When BiNbO4 in Cmc21 is calculated with r2SCAN shifted to the HSE06 gap, the refractive index at 589 nm (along a) is 2.51, the refractive index at 589 nm (along b) is 2.41 and the refractive index at 589 nm (along c) is 2.41.

We ran r2SCAN on Sr2RhGa3 in P63/mmc and found that its interband ε2 (3 eV) is 11 and its interband ε2 (5 eV) is 6.3.

We ran r2SCAN on Zn2AuSr2 in C2/m, monoclinic and found that its interband ε2 (3 eV) is 4.4 and its interband ε2 (5 eV) is 3.5.

When Cr3Mn in P4/mmm is calculated with r2SCAN, the formation energy is 0.03 eV per atom.